[SevenNet-l3i5 (machine-learned potential)] MgCdZnO3 (space group Cm): E_form = -1.7 eV per atom
[PBEsol] Hf2TiVO8 (space group P-1) (remark: doubtful): E_form = -3.1 eV per atom
[rSCAN] Ti3Nb2Ru5 (space group P2/m) (remark: doubtful: it includes the strain energy of another functional's geometry): E_form = -0.6 eV per atom
[PBE] Ba3SrNb2O9 (space group P-3m1): E_form = -2.9 eV per atom
[r2SCAN+D3(BJ)] HfSn2S5Se (space group Cm), 2D sheet, layer count 1: E_form = -0.9 eV per atom
[PW91] GeSb2Te4 (GST124) (space group R-3m) (remark: doubtful: it includes the strain energy of another functional's geometry): E_form = 0.0 eV per atom; vs lab value: formation enthalpy -79.14 kJ/mol (layered tetradymite-like, 298 K, silver-saturated, extrapolated from 455-505 K, EMF of galvanic cells)
[r2SCAN+SOC] TiWC2 (space group R-3m) (remark: doubtful: it includes the strain energy of another functional's geometry): E_form = -0.5 eV per atom
[MACE-MPA-0 (machine-learned potential)] KNa2Nb3O9 (space group P3m1): E_form = -2.6 eV per atom
[PBE+D3(BJ)] CdZnO2 (space group R3m) (remark: doubtful: it includes the strain energy of another functional's geometry): E_form = -1.2 eV per atom
[r2SCAN+D3(BJ)] InSbSe3 (space group R3m): E_form = -0.5 eV per atom
[PBEsol] ScInN2 (space group P2/m): E_form = -0.9 eV per atom
[PBEsol] LaPtNiSi2 (space group I4mm): E_form = -0.9 eV per atom
[PBE] Ti5NiBSi2 (space group Amm2) (remark: doubtful: it includes the strain energy of another functional's geometry): E_form = -0.6 eV per atom
[MS2] inverse perovskite Ba3PbO (remark: doubtful: it includes the strain energy of another functional's geometry): E_form = -1.4 eV per atom
[PBE] ScAlInGaO6 (space group R3): E_form = -2.4 eV per atom
[PET-OMat-S (machine-learned potential)] wurtzite aluminum arsenide: E_form = -0.5 eV per atom; vs lab value: AlAs (F-43m): formation enthalpy -27 kcal/mol
[LDA] normal spinel magnesium orthostannate: E_form = -2.4 eV per atom
[PET-OMat-S+D3(BJ) (machine-learned potential)] As2Sb2SeTe5 (space group Pm), 2D sheet, layer count 1: E_form = 0.0 eV per atom
[SevenNet-l3i5 (machine-learned potential)] CaHF (calcium hydride fluoride) (space group F-43m): E_form = -2.2 eV per atom
[r2SCAN] YAlN2 (space group R3m) (remark: doubtful: it includes the strain energy of another functional's geometry): E_form = -1.4 eV per atom
[PBEsol] Zr3VN4 (space group Cmmm): E_form = -1.7 eV per atom
[rev-vdW-DF2] MoO2Br2 (molybdenum dibromide dioxide) (space group Cc): E_form = -1.5 eV per atom; vs lab value: MoO2Br2 (phase not stated): formation enthalpy -150.4 kcal/mol (298 K)
[PET-OMat-S (machine-learned potential)] Al3AsSb2 (space group Imm2): E_form = -0.2 eV per atom
[PBE+D3(BJ)] In3GaSe3S (space group Pm): E_form = -0.5 eV per atom